Calculations on tetragonal V<sub>3</sub>MoC<sub>4</sub> (space group P4/mmm) with PBEsol (remark: without LO-TO splitting) yield a highest phonon wavenumber at q = 0 (without LO–TO splitting) of 710 1/cm. With PET-OMat-S+D3(BJ) (machine-learned potential), we obtain for triclinic ordered ZnAs<sub>0.75</sub>P<sub>1.25</sub> (space group P1) (remark: without LO-TO splitting) a highest phonon wavenumber at q = 0 (without LO–TO splitting) of 450 1/cm.